Calculated properties

## Fr2TlInBr6 in Fm-3m
HSE06 results
theoretical smallest valence-to-conduction band separation at the same k-point: 3.08 eV
theoretical band gap with SOC: 2.21 eV
theoretical direct band gap with SOC: 2.99 eV

## C6H8FeKN3O10 in P2/c
HSE06 results
theoretical smallest valence-to-conduction band separation at the same k-point: 1.56 eV

## Al2HfO5 in Cmcm
HSE06 results
theoretical smallest valence-to-conduction band separation at the same k-point: 6.82 eV
theoretical band gap with SOC: 6.82 eV
theoretical direct band gap with SOC: 6.82 eV

## KNa2HfF8 in P2/m
HSE06 results
theoretical smallest valence-to-conduction band separation at the same k-point: 4.23 eV
theoretical band gap with SOC: 4.23 eV